Calculated properties

Task: estimate the HSE06 at r2SCAN's lattice result for an O–Ge defect pair (O_{C}–Ge_{Si}) in 4H-SiC (4H polytype, charge +2, C3v symmetry, atom: the defect's O, with 3 Si and 1 Ge as neighbours).
Answer: single-atom (Einstein) wavenumber (stiffest axis, with all other atoms held) 417 cm-1

Q: What does r2SCAN give for a H–C defect pair (H_{i}–C_{i}) in Si-I (charge +1, Cs symmetry, atom: the defect's H, with 1 C as neighbours)?
A: The single-atom (Einstein) wavenumber (stiffest axis, with all other atoms held) is 2848 cm-1, the single-atom (Einstein) wavenumber (middle axis, with all other atoms held) is 1049 cm-1 and the single-atom (Einstein) wavenumber (softest axis, with all other atoms held) is 954 cm-1.

Task: estimate the r2SCAN result for a H–P defect pair (H_{i}–P_{Si}) in quartz (SiO2) [P3221] (charge 0, C1 symmetry, atom: the defect's P, with 1 H and 4 O as neighbours).
Answer: single-atom (Einstein) wavenumber (stiffest axis, with all other atoms held) 674 cm-1, single-atom (Einstein) wavenumber (middle axis, with all other atoms held) 662 cm-1 and single-atom (Einstein) wavenumber (softest axis, with all other atoms held) 649 cm-1

Task: estimate the RPBE at r2SCAN's lattice result for a C-for-N substitution (C_{N}) in beta-Si3N4 [P63/m] (charge +1, C3 symmetry, atom: the defect's C, with 1 N and 3 Si as neighbours).
Answer: single-atom (Einstein) wavenumber (stiffest axis, with all other atoms held) 803 cm-1

Task: estimate the r2SCAN result for a vacancy–C defect pair (V_{O}–C_{O}) in monoclinic HfO2 (charge +4, at a 4-fold site of O and a 3-fold site of O, C1 symmetry, atom: the defect's C, with 2 O and 3 Hf as neighbours).
Answer: single-atom (Einstein) wavenumber (stiffest axis, with all other atoms held) 843 cm-1, single-atom (Einstein) wavenumber (middle axis, with all other atoms held) 483 cm-1 and single-atom (Einstein) wavenumber (softest axis, with all other atoms held) 449 cm-1